DFT results

Formula, Space group, System, Functional, Remark, Result
Ge3 Ir2 Ni2 Si1, "Pm, No. 6", +1.5% biaxial strain in the (010) plane, DFT (r2SCAN), -, V/N 15 Å^3/atom
Fe1 Pt4 Zn1, "P4/mmm, No. 123", -, SCAN+rVV10, -, magnetization M 0.6 Bohr magnetons per atom
InFeRh4Al2, P4/mmm, -, N12, not the ground state, V/N 14 Å^3/atom
SrRuFeO6, P-31c, -4.5% biaxial strain in the (0001) plane, DFT-PBEsol, doubtful, magnetization M 0.0 Bohr magnetons per atom